First-principles data

crystal; symmetry; method; result
Al1 Ca1 I1 O6; P-31c; DFT (r2SCAN); "in-plane electron effective mass m*ab 0.63 m_0; electron mass parallel to the c-axis 1.1 m_0"
Rb2AuAsS4; P21/m; r²SCAN+rVV10; "effective mass of electrons along the crystallographic b axis 0.24 m_0; effective mass mn* for electrons 16° away from [101] 0.81 m_0; effective mass mn* for electrons 5° away from [10−1] 1.1 m_0"
Al1 Cu1 Se4 Sn1; Imma; DFT (r2SCAN); "electron effective mass along [100] 0.18 m_0; electron mass parallel to the c-axis 0.20 m_0; effective mass of electrons along the crystallographic b axis 0.37 m_0"
Br1 Cd1 H1 Se1; C2/m; r²SCAN+rVV10; "effective mass of electrons along the crystallographic b axis 0.22 m_0; effective mass of electrons at an angle of 3° to the normal of the ab plane 0.27 m_0; effective mass of electrons at an angle of 3° to the crystallographic a axis 0.56 m_0"